According to r2SCAN, PtRh3 (space group C2/m) has a states at the Fermi level of 1.40 per eV per atom.
According to r²SCAN+rVV10, LaSe3Yb (space group Cmcm) has a states at the Fermi level of 0.30 per eV per atom.